Simulation summary

compound; case; functional; remark; core-level C 1s binding energy (from the vacuum level of the adsorbate-free surface, calibrated to one measured line) [eV]
dried amorphous SiO2, with strained, exposed Si and 1.4 free OH per nm²; "C atom (in C7H6O; bonded to H, O and C, and to O of the surface) of reacted benzaldehyde (inserted into a surface Si-O bond), coverage 0.69 per nm²"; PBEsol ΔSCF on r²SCAN+rVV10 geometries; "its lab check passed, but had no case like this; one small patch, and a learned potential made the glass; the surface is metastable, as it has a lower form; other products may be lower"; 293.72